First-principles data

Compound, Space group, Case, Functional, Remark, Surface energy σ [J m-2]
(100) BaN2Zr surface, P4/nmm, thickness t = 8.3 Å, GGA-PBEsol, -, 1.0
SrHgPb, P63mc, "(11-20) surface, 7.5 Å film", r²SCAN, -, 0.6
Mo2O3, R-3c, "(10-11) surface, 9.7 Å film", GGA-PBEsol, -, 2.4
(100) Al2Ti surface, Pmmn, thickness t = 7.7 Å, PET-OMat-S (machine-learned potential), -, 1.4
(110) Cu2HfSc3 surface, P4mm, thickness t = 6.7 Å, GGA-PBEsol, -, 1.4
(001) beta-LiSn surface, I4_1/amd, thickness t = 10.7 Å, optB88-vdW, -, 0.7
(311) L12 AgPt3 surface, Pm-3m, thickness t = 7.1 Å, HSE, doubtful: it includes the strain energy of another functional's geometry, 1.7
Sr3AsBi, Pmmn, "(100) surface, 4.8 Å film", DFT-LDA, doubtful: it includes the strain energy of another functional's geometry, 0.7
(010) CdS surface, Pmmn, thickness t = 12.7 Å, HSE, -, 0.3
(100) AsPt3Y surface, I4mm, thickness t = 6.0 Å, r²SCAN, -, 1.5
(110) Sc4Y surface, I4/mmm, thickness t = 4.7 Å, r2SCAN+SOC, -, 1.1
(11-20) Mo3Ti2 surface, R-3m, thickness t = 11.0 Å, r²SCAN, -, 2.5
(110) Ag2SbSeTe2 surface, Cmc2_1, thickness t = 12.4 Å, r²SCAN, -, 0.2
(001) Cl3TlZn surface, C2/m, thickness t = 9.7 Å, r2SCAN+SOC, doubtful: it includes the strain energy of another functional's geometry, 0.1
(100) CoP2RuSc surface, I-4m2, thickness t = 3.8 Å, r2SCAN+rVV10, -, 2.1
(110) B2NP surface, Pmc2_1, thickness t = 7.5 Å, SCAN, doubtful: it includes the strain energy of another functional's geometry, 0.5
(110) AlCuIrZr surface, F-43m, thickness t = 4.4 Å, DFT-LDA, doubtful: it includes the strain energy of another functional's geometry, 2.1
(110) Pt5Zn4Zr surface, P4/mmm, thickness t = 4.1 Å, r²SCAN, -, 1.6
(101) AsCeORu surface, P4/nmm, thickness t = 10.8 Å, r²SCAN, doubtful: it includes the strain energy of another functional's geometry, 1.4
(11-20) O3Ru surface, P6_322, thickness t = 7.1 Å, GGA-PBEsol, -, 0.8
(110) IrLiSbSc surface, F-43m, thickness t = 6.8 Å, r²SCAN, -, 1.1
(110) CaPdY2 surface, P4/mmm, thickness t = 10.0 Å, HSE, doubtful: it includes the strain energy of another functional's geometry, 0.8
(001) CHf2Ni surface, Cmcm, thickness t = 10.1 Å, r²SCAN, -, 2.6
In2Ga3As3Sb2, Cm, "(010) surface, 6.4 Å film", r²SCAN, -, 0.6